SrBiO2F [P2_1/m, No. 11], temp. 300 K
functional: r²SCAN
grain-interior phonon thermal conductivity parallel to a at 100 nm grain size: 1.6 W/m·K
lattice thermal conductivity along the b axis within a single 100 nm grain: 3.6 W/m·K
lattice thermal conductivity along the c axis within a single 100 nm grain: 1.8 W/m·K